Simulation summary

- CrTb<sub>6</sub>SbTe (#174): DFT-r2SCAN ρ 8.18 g cm⁻³, energy relative to competing phases 16 meV atom⁻¹, density of states at the Fermi level 0.39 per eV per atom
- Be<sub>8</sub>Co<sub>2</sub>MgSi (#156): DFT-r2SCAN ρ 3.82 g cm⁻³, energy relative to competing phases 66 meV atom⁻¹, atomisation energy per atom 4.00 eV/atom, density of states at the Fermi level 0.03 per eV per atom
- anatase-type tin dioxide: DFT-r2SCAN ρ 6.13 g cm⁻³, atomisation energy per atom 4.76 eV/atom; vs experiment: SnO2 (cassiterite, P42/mnm): density 7.02 g/cm³ (specific gravity); SnO2 (tetragonal, P42/mnm): cohesive energy 4.7372 eV per atom (0 K)
- TcCo3 (P63/mmc): DFT-r2SCAN ρ 10.04 g cm⁻³, energy relative to competing phases 144 meV atom⁻¹, atomisation energy per atom 4.97 eV/atom, density of states at the Fermi level 0.88 per eV per atom
- Al<sub>12</sub>Nb (#204): DFT-r2SCAN ρ 3.12 g cm⁻³, energy relative to competing phases 84 meV atom⁻¹, atomisation energy per atom 3.87 eV/atom, density of states at the Fermi level 0.54 per eV per atom
- V<sub>2</sub>TaZrSe<sub>6</sub> (#4): r2SCAN+rVV10 ρ 6.83 g cm⁻³, energy relative to competing phases 53 meV atom⁻¹, atomisation energy per atom 5.19 eV/atom, density of states at the Fermi level 0.32 per eV per atom
- IrNiSrO<sub>6</sub> (#163): r2SCAN+U ρ 6.13 g cm⁻³, energy relative to competing phases 54 meV atom⁻¹
- Nb<sub>3</sub>C<sub>2</sub>Sb (#194): DFT-r2SCAN ρ 8.20 g cm⁻³, atomisation energy per atom 6.66 eV/atom, density of states at the Fermi level 0.521 per eV per atom